Computed values

- CrMo3C2N2 (space group P3m1), (11-20) surface, 4.2 Å film: r2SCAN+rVV10 electron work function 4.25 eV
- Hf3NbAl2C2 (11-20) (space group P3m1), 8.0 Å film: r2SCAN+SOC electron work function 3.20 eV
- KCd2Zn2As3 (space group R-3m), (11-20) surface, 10.5 Å film: DFT-PBEsol electron work function 4.07 eV
- C49 TiSi2 (110), 17.0 Å film: HSE12s electron work function 3.30 eV [lab value: TiSi2 (Fddd): work function 3.95 eV]
- Au5Ag4Al (110) (space group P4/mmm), 6.2 Å film: DFT (r2SCAN) electron work function 4.57 eV
- SrLaCu2Sb2 (11-20) (space group P-3m1), 4.4 Å film: hybrid DFT (HSE06) electron work function 3.02 eV
- VMn2Al5 (space group I4/mmm), (100) surface, 3.8 Å film: DFT (r2SCAN) (remark: doubtful) electron work function 4.47 eV
- TaCu5 (101) (space group P4/mmm), 10.5 Å film: DFT-PBEsol electron work function 4.59 eV
- Ti5Co4Al (110) (space group P4/mmm), 8.1 Å film: DFT (r2SCAN) (remark: doubtful) electron work function 4.21 eV
- NbRhNi (100) (space group Amm2), 5.8 Å film: r2SCAN+rVV10 electron work function 4.45 eV
- FePd2O6 (space group P-31m), sheet, 3 layers: r2SCAN+rVV10 electron work function 7.22 eV
- Ir2PdNi (11-20) (space group R-3m), 8.1 Å film: DFT-PBEsol electron work function 4.94 eV
- Ti4Ru (10-10) (space group R-3m), 6.4 Å film: hybrid DFT (HSE06) electron work function 3.42 eV
- Hf5Te4 (101) (space group I4/m), 14.1 Å film: r2SCAN+D3(BJ) electron work function 3.67 eV
- CaYRh2 (110) (space group P4/mmm), 4.8 Å film: hybrid DFT (HSE06) electron work function 3.10 eV
- FeCo5Zn2 (100) (space group I4/mmm), 5.9 Å film: DFT-PBEsol electron work function 4.93 eV
- Sc5C (11-20) (space group R-3m), 6.5 Å film: hybrid DFT (HSE06) electron work function 3.01 eV
- YCu4 (001) (space group I4/mmm), 8.9 Å film: r2SCAN+D3(BJ)-ATM electron work function 3.47 eV
- SrMgPtGa2 (100) (space group Imm2), 8.7 Å film: HSE03 electron work function 3.59 eV
- Y3PtZn3Si2 (space group P-62m), (10-10) surface, 11.7 Å film: r2SCAN+D3(BJ)-ATM electron work function 2.97 eV
- Sr2NiH5 (100) (space group I4mm), 10.3 Å film: DFT-PBEsol electron work function 2.27 eV
- TiMnRhGe, (110) film, about 13 Å thick, with Pb for the outermost Ge: HSEsol (remark: doubtful: this k-mesh is coarse for a metal) electron work function 4.37 eV
- TlFeSe2 (100) (space group C2/m), 10.3 Å film: r2SCAN+SOC (remark: not the ground state; doubtful) electron work function 4.08 eV
- Au3In5Sb (010) (space group Imm2), 7.0 Å film: DFT-PBEsol electron work function 4.17 eV
- Ru4Ir4Ni (110) (space group I4/mmm), 11.3 Å film: vdW-DF3-opt2 electron work function 5.54 eV
- MoCr, (010) film, about 11 Å thick ({110} on the underlying cubic axes), with Ti for the outermost Cr: DFT (LDA) electron work function 4.97 eV
- Hf2AgZn2 (101) (space group P4/mbm), 10.2 Å film: hybrid DFT (HSE06) electron work function 3.76 eV
- NbTe2 (space group P63/mmc), 2D sheet, 2 layers: HISS (remark: doubtful) electron work function 5.42 eV
- Au2Cu (001) (space group I4/mmm), 11.4 Å film: TASK electron work function 4.59 eV
- Ti8In (100) (space group I4/mmm), 17.7 Å film: N12 electron work function 3.01 eV
- HfSTe, sheet: DFT (r2SCAN) electron work function 4.97 eV
- LaPdSi (11-20) (space group P63/mmc), 8.4 Å film: MS-PBEl electron work function 3.59 eV